{"formula": "cubic InCd3", "sg": "Pm-3m", "case": "using the NbCd3 cell parameters", "xc": "GGA-PBE", "elastic constant C44 [GPa]": 10.20, "Poisson's ratio (Hill average)": 0.420, "longitudinal speed of sound in a polycrystal [km/s]": 3.627, "transverse speed of sound in a polycrystal [km/s]": 1.347, "elastic Debye temperature [K]": 167.6}
{"formula": "LiAlPb2O6", "sg": "Pmm2", "case": "on the lattice of LiAlSn2O6", "xc": "GGA-PBE", "mean distance to the nearest neighbour [Å]": 1.986, "mean distance from the Pb site to its 5 nearest neighbours [Å]": 2.117}